According to HSE06 on r2SCAN geometries, a Zn atom (bonded to 4 O; 1.94 Å from the defect) at an O vacancy (charge 0; the missing O was bonded to 1 Ga and 2 Zn; nearest metals Ga at 1.5 Å, Zn at 1.5 Å, Zn at 1.9 Å, Ga at 3.0 Å and Zn at 3.3 Å) in amorphous gallium zinc oxide with an atomic Ga:Zn ratio of 1:2 (remark: such values missed their lab check; a learned potential made the glass; the sign means little, as η is near 1) has a ⁶⁷Zn quadrupolar coupling constant C_Q of -19.1 MHz.
According to HSE06 on r2SCAN geometries, a Zn atom (neighbours O at 1.93, 2.04, 2.13 and 2.45 Å; H at 1.68 Å; nearest metal Ga at 2.86 Å; 1.68 Å from the defect) at interstitial H (charge -1; as H on metal; nearest metals Zn at 1.7 Å, Ga at 1.8 Å, Zn at 3.1 Å, Zn at 3.2 Å and Ga at 3.2 Å) in amorphous gallium zinc oxide with an atomic Ga:Zn ratio of 1:1 (remark: such values missed their lab check; a learned potential made the glass; usually not the lowest form at this charge) has a ⁶⁷Zn quadrupolar coupling constant C_Q of -22.8 MHz and a quadrupolar asymmetry parameter ηQ of 0.70.
At the HSE06 on r2SCAN geometries level, a Zn atom (bonded to 4 O; 3.88 Å from the defect) at an O vacancy holding two H (charge 0; as two H on metals; the missing O was bonded to 4 Zn; nearest metals Zn at 1.9 Å, Zn at 1.9 Å, Zn at 2.3 Å, Zn at 2.4 Å and Zn at 3.1 Å) in amorphous indium zinc oxide with an atomic In:Zn ratio of 1:5 (remark: such values missed their lab check; a learned potential made the glass) shows a ⁶⁷Zn quadrupolar coupling constant C_Q of 13.9 MHz.
According to r2SCAN, a Zn atom (bonded to 5 O; 3.03 Å from the defect) at an O vacancy (charge +2; the missing O was bonded to 4 Zn; nearest metals Zn at 1.9 Å, Zn at 2.0 Å, Zn at 2.3 Å, Zn at 2.4 Å and Ga at 2.9 Å) in amorphous gallium zinc oxide with an atomic Ga:Zn ratio of 1:5 (remark: such values missed their lab check; a learned potential made the glass) has a ⁶⁷Zn quadrupolar coupling constant C_Q of -19.8 MHz and a quadrupolar asymmetry parameter ηQ of 0.27.
According to LAK on r2SCAN geometries, a Zn atom (bonded to 5 O; 3.87 Å from the defect) at an O vacancy holding one H (charge +1; as H on metal; the missing O was bonded to 4 Zn; nearest metals Zn at 1.8 Å, Zn at 1.8 Å, Zn at 2.0 Å, Zn at 2.4 Å and Zn at 3.1 Å) in amorphous In-Zn oxide (In:Zn = 1:2) (remark: such values missed their lab check; a learned potential made the glass) has a ⁶⁷Zn quadrupolar coupling constant C_Q of -12.0 MHz.